orthorhombic intermetallic LaZnPt4 [Cmmm]
functional: PBEsol
ρ: 15.23 g/cm3
mean NN distance: 2.688 Å
unit-cell edge length a: 5.469 Å
unit-cell edge length b: 8.914 Å
c lattice constant: 4.405 Å
average bond length from Zn to its 6 closest atoms: 2.627 Å

wurtzite MgO, neutral point defect Vac_Mg, supercell size: 36 atoms
functional: mBJ
total spin moment per cell: 2 Bohr magnetons
highest spin magnetic moment among all atomic sites: 0.647 Bohr magnetons